rev-vdW-DF2//r²SCAN+rVV10 gives the reaction Hf(SCH3)* + 3 Cl* → Hf vacancy + HfCl3(SCH3)(g) at a top Hf atom (originally bonded to 4 O and 3 Cl) on chlorinated monoclinic HfO₂(-111) surface at a Cl coverage of 9.2 nm⁻² (1.31 nm² supercell) (remark: not checked against measurements; includes the strain of a crowded layer; may include a rearrangement of the surface) a desorption energy of the etch product of 1.66 eV.

scalar-relativistic PBE0 gives an isolated system of one neutral phosphorus atom and one neutral platinum atom (lowest electronic state found, head-on collision, vs. center-of-mass energy) (remark: not checked against measurements; lacks spin-orbit coupling, which matters here) a distance of closest approach (at 1 eV) of 1.624 Å, a distance of closest approach (at 3 eV) of 1.570 Å, a distance of closest approach (at 10 eV) of 1.450 Å, a distance of closest approach (at 30 eV) of 1.277 Å and a distance of closest approach (at 100 eV) of 1.043 Å.

r²SCAN+rVV10 predicts that wurtzite AlN alloyed with B at 6.25% of the cation sites (zero external stress, random alloy modelled by one Al₄₅B₃N₄₈ SQS) (remark: not checked against measurements) has a lattice constant a of 3.071 Å and a lattice constant c of 4.924 Å.

r²SCAN+rVV10//rev-vdW-DF2 gives N₂H₄* → 2 NH₂* on (CH₃)₃CN-precovered Mo(110) (1.7 (CH₃)₃CN/nm²) (supercell area of 1.75 nm²) (remark: the same calculation in rev-vdW-DF2 missed its lab check on clean surfaces' barriers; the clean surface's cell may differ in width) an energy of the transition state less that on the clean surface, both relative to the gas of 0.04 eV.

rev-vdW-DF2 gives the reaction Al(Me-amd)* → Al* + Me-amd* on Ni(111) (Me-amd: N,N'-dimethylacetamidinate) (remark: this method puts whole depositions too far uphill) a reaction energy (each species adsorbed separately) of 0.83 eV.

r²SCAN ΔSCF predicts that N_{C}-P_{C} in 4H-SiC (4H polytype, charge 0, on the C site with 4 Si at 1.89 Å and the C site with 4 Si at 1.88 to 1.90 Å, atom: Si with 2 C at 1.87 to 1.88 Å, 1 N at 1.93 Å, 1 P at 2.29 Å and 3 Si at 2.47 to 2.65 Å, 1.9 Å from the defect) (remark: such values missed their lab check; the frozen core may make Si's shifts 10 to 20% too large) has a core-level Si 2p binding-energy shift (relative to the same site in the perfect crystal) of -0.47 eV, a core-level Si 2p binding-energy shift (relative to the mean over Si's sites in the perfect crystal) of -0.49 eV, an initial-state part of the Si 2p shift (relative to the same site in the perfect crystal) of -0.08 eV and a final-state (screening) part of the Si 2p shift (relative to the same site in the perfect crystal) of -0.39 eV.

ωB97M-V//ωB97X-D3(BJ) predicts that Co(CO)₂(NO)⁻(g) → Co(CO)₂⁻(g) + NO(g) (remark: not checked against measurements; spin-contaminated; a ground state's spin is unsure) has a dissociation energy at 0 K of 2.38 eV.

PBEsol at r²SCAN's lattice gives Zn_{Ga}-Hᵢ in InGaZnO₄ [P2/m, monoclinic] (Ga and Zn ordered in rows, charge 0, Cs symmetry, local vibrational mode: the highest of 3, mainly a stretch of O-H) (remark: rough, as the stretch pulls hard on its neighbours) a harmonic wavenumber of 3289 cm-1.

RPBE at r²SCAN's lattice gives Siᵢ in diamond cubic Si [Fd-3m, cubic] (charge 0, Cs but nearly C2v symmetry, atom: the defect's Si, with 6 Si as neighbours) (remark: the structure may be metastable in r2SCAN) a single-atom (Einstein) wavenumber (stiffest axis, with all other atoms held, 64-site cell, one k-point) of 367 cm-1.

r²SCAN+rVV10 predicts that AlN, layered hexagonal, buckling suppressed by constraint, B dopant on 8.33% of cation sites (film constrained in plane to the (0001) net of the wurtzite phase, equibiaxial strain +3%, alloy modeled by one Al₄₄B₄N₄₈ SQS) (remark: not checked against measurements) has a lattice constant a of 3.153 Å and a lattice constant c of 4.372 Å.

r²SCAN+rVV10 gives wurtzite-structure GaN containing 8.33 at.% zinc and 8.33 at.% hafnium relative to total cations ((0001) film, 0% biaxial strain, one Ga₄₀Zn₄Hf₄N₄₈ SQS) (remark: this method missed its lab check) an optical permittivity perpendicular to c of 5.66 and an optical permittivity along c of 5.88.

r²SCAN+rVV10 predicts that HfCl4 adsorbed on a full inhibitor layer of acetylacetone (enol) (bound by Hacac + OH* → C5H7O2* + H2O; 2.0 per nm²), less one molecule per cell, on a-TiO₂ with a surface OH coverage of 4.1 per nm² (surface cell area 1.46 nm²) (remark: a better pose may have been missed; one patch of a glass that a learned potential made) has a shortest distance from the molecule's Cl to the surface's H of 2.22 Å, a shortest distance from the molecule's Hf to an inhibitor's O of 2.30 Å, a shortest distance from the molecule's Hf to the surface's O of 2.19 Å, a height of the precursor's Hf above the undisturbed layer's top heavy atom of -1.9 Å and a net Bader charge of the adsorbed molecule of -0.10 e.

optB88-vdW//rev-vdW-DF2 predicts that the reaction TiCpCl2* → TiCl2* + (Cp)* on Al-terminated Al3Ti(110) (remark: this method puts whole depositions too far uphill) has a reaction energy (each species adsorbed separately) of 0.78 eV.

r²SCAN+rVV10//rev-vdW-DF2 predicts that EtCp(ads) → cyclo[C(CHCH₃)CHCHCHCH](ads) + H(ads) on Rh(111) (remark: not checked against measurements; the slab's lower magnetic state isn't used) has a reaction energy (each species adsorbed separately) of -0.56 eV.

r²SCAN+rVV10 gives the reaction N-H* + Ru(tmm)(CO)3 → N-Ru(CO)3(tmm·H)* (Ru(tmm)(CO)3 = tricarbonyl(trimethylenemethane)ruthenium) at a full inhibitor layer of butanoic acid (bound by nPrCOOH + NH2* → C4H7O2* + NH3; 4.3 per nm²) on amorphous Si₃N₄ film surface with NH₂ and NH site densities of 4.3 and 4.3 nm⁻², respectively (surface cell area 1.16 nm²) (remark: not checked against measurements; its edge-sharing tetrahedra may be unusually reactive; one patch of a glass that a learned potential made; the slab has a lower form) a reaction energy (from the separated reactants to the adsorbed products) of 1.68 eV.

hybrid DFT (HSE06) gives O interstitial near the amorphous HfO₂/amorphous InGaZn₄O₇ interface (0.5 Å into the amorphous InGaZn4O7 from interface 1, bonded to 1 Ga + 1 Hf + 1 O at charge 0, bonded to 1 Ga + 1 Hf + 2 Zn at charge -2) (remark: one site in one model; shallow levels aren't counted) a stable charge with the Fermi level at the VBM of amorphous InGaZn4O7 of 0.00 e and a stable charge with the Fermi level at the CBM of amorphous InGaZn4O7 of -2 e.

DFT (r2SCAN) predicts that the 12 In atoms in amorphous In-Ga-Zn oxide (In:Ga:Zn = 1:3:2) (defect-free, quenched sample 5) (remark: not checked against measurements; a learned potential made the glass) has a mean initial-state In 1s binding-energy shift (of the 7 bonded to 5 O, relative to the mean of all) of 0.01 eV and a mean initial-state In 1s binding-energy shift (of the 5 bonded to 6 O, relative to the mean of all) of -0.01 eV.

r²SCAN+rVV10//rev-vdW-DF2 gives the surface reaction Ir(acac)2(ads) + O(ads) → Ir(CH₃C(O)CC(CH₃)O)(acac)(ads) + OH(ads) on Ir(211) (acac: acetylacetonate) (remark: this method puts whole depositions too far uphill) a reaction energy (each species adsorbed separately) of -0.31 eV.

ωB97M(2)//PBE0-D3(BJ) predicts that the gas-phase reaction SeF2 + H2O → SeF(OH) + HF (remark: not checked against measurements; the barrier from the reactants' complex may be much higher) has an activation enthalpy at 298 K (one step, from separated reactants) of 109.6 kJ/mol.

r²SCAN+rVV10 gives the reaction SiH2Cl* + H* → SiH2* + HCl(g) (elimination from an adsorbed fragment; the group's Cl leaves with the other site's H) at two bonded surface atoms (Ge-SiH2Cl and Ge-H) on Ge(110) surface with its remaining dangling bonds terminated by H (1.36 nm² supercell) (remark: not checked against measurements; other bonds change too) a reverse barrier (from the adsorbed products) of 0.07 eV and an overall barrier (largest rise from any state to a later one, desorption included) of 2.50 eV.

ωB97M-V/SMD//B3LYP-D4 with 12 explicit outer waters gives the aqueous equilibrium C3H7NO2 ⇌ C3H6NO2⁻ + H⁺ (ligand, in any protonation state: β-alaninate) (remark: the method's mean absolute error on like measurements is 1.1 log units) a pKa at 25 °C of 9.6 and a standard Gibbs energy of reaction at 25 °C of 54.7 kJ/mol.

hybrid DFT (HSE06) gives antiperovskite Ti₃InC (r2SCAN-relaxed structure) a mean Fermi velocity of 3.68 ×10⁵ m/s.

HSE06-D3(BJ)//r²SCAN+rVV10 predicts that the reaction MoCl5 → MoCl4* + Cl* at a full inhibitor layer of pivalic acid (bound by tBuCOOH + OH* → C5H9O2* + H2O; 3.6 per nm²), less one molecule per cell, on a-Al₂O₃ with a surface OH coverage of 7.2 per nm² (surface cell area 1.11 nm²) (remark: not checked against measurements; from a constrained structure, not a true saddle; one patch of a glass that a learned potential made; the constraint may raise the top; the slab has a lower form) has a transition-state energy (relative to the separated reactants) of -0.21 eV, an activation barrier (from the adsorbed state) of 0.74 eV and a shift of the transition-state energy by the inhibitor (inhibited less uninhibited surface, each at its best site) of 1.75 eV.

DFT (r2SCAN) gives an O atom (bonded to 1 In, 1 Ga and 2 Zn at 1.88 to 2.29 Å) in amorphous In-Ga-Zn oxide (In:Ga:Zn = 5:1:6) (defect-free, quenched sample 3) (remark: such values missed their lab check; a learned potential made the glass) a quadrupole coupling C_Q of ¹⁷O of -2.03 MHz and a field-gradient asymmetry η of 0.18.